First-principles data

Task: estimate the GGA-PBEsol result for monoclinic TiSi₂O₆ [C2].
Answer: ΔE_f -2.93 eV atom⁻¹

Q: What does MACE-MPA-0 (machine-learned potential) give for orthorhombic CuNbO₃ [Cmcm]?
A: The ΔE_f is -1.88 eV atom⁻¹.

Task: estimate the PET-OMat-S (machine-learned potential) result for monoclinic Zr₃CN₂ [C2/m].
Answer: ΔE_f -1.56 eV atom⁻¹

Task: estimate the r²SCAN result for 6H-SiC (remark: doubtful: it includes the strain energy of another functional's geometry).
Answer: ΔE_f -0.36 eV atom⁻¹
Experiment gives it a formation enthalpy of -65.2 kJ/mol (6H, 298 K).

Task: estimate the GGA-PBEsol result for cubic SrRuO₃.
Answer: ΔE_f -1.86 eV atom⁻¹

Q: What does GGA-PBE give for cubic GeTiO₃?
A: The ΔE_f is -1.97 eV atom⁻¹.

Q: What does GGA-PBEsol give for orthorhombic MgInB₂C₂ [Pmm2]?
A: The ΔE_f is 0.32 eV atom⁻¹.

Q: What does PET-OMat-S (machine-learned potential) give for orthorhombic MnCoPtPd [Pmm2]?
A: The ΔE_f is -0.15 eV atom⁻¹.

Q: What does GGA-PBE give for Pb4Nb2O9 [P-3m1]?
A: The ΔE_f is -1.84 eV atom⁻¹.

Q: What does r²SCAN give for rhombohedral ordered AlP₀.₂₅As₀.₇₅ [R3m] (remark: doubtful: it includes the strain energy of another functional's geometry)?
A: The ΔE_f is -0.65 eV atom⁻¹.

Task: estimate the DFT-LDA result for monoclinic ZrSnSe₄ [P2/m] (remark: doubtful: it includes the strain energy of another functional's geometry).
Answer: ΔE_f -0.78 eV atom⁻¹

Q: What does r²SCAN give for cubic Ba₂TiSnO₆ [Fm3̄m]?
A: The ΔE_f is -2.95 eV atom⁻¹.